DFT results

Compound  Space group  Case  Theory  Remark  Net spin on the atom (in its Voronoi cell) [electrons]
zinc-blende Si0.5Ge0.5  F-43m  Co replacing Si, an ordered alloy, charge -1, spin 1, about Cs symmetry, nucleus: Si with 4 Ge at 2.41 to 2.42 Å, 3.85 Å from the atom with the most spin, mean of 2 alike  DD-PBE0 on HSE06 geometries  -  -0.011
hexagonal La2O3  -  N replacing O next to Al replacing La, charge 0, spin 1/2, on the O site with 6 La at a mean 2.73 Å, about Cs symmetry, nucleus: La with 6 O at 2.36 to 2.85 Å and 1 N at 2.75 Å, 2.75 Å from the atom with the most spin, mean of 2 alike  DD-PBE0 on HSE06 geometries  this charge is never the stable one  -0.003
4H-SiC  P6_3mc  P replacing Si next to antisite C on the Si sublattice, 4H polytype, charge 0, spin 1/2, on the quasi-cubic site of Si and the quasi-cubic site of Si, about C1 symmetry, nucleus: Si with 4 C at 1.88 to 1.93 Å, 3.03 Å from the atom with the most spin  DD-PBE0 on HSE06 geometries  this charge is never the stable one  0.016
monoclinic HfO2  P2_1/c  Y replacing Hf next to C replacing O, charge +2, spin 1/2, on the O site with 3 Hf at a mean 2.08 Å, about C1 symmetry, nucleus: Hf with 6 O at 2.03 to 2.28 Å and 1 C at 2.52 Å, 2.52 Å from the atom with the most spin  PBEsol on HSE06 geometries  -  0.056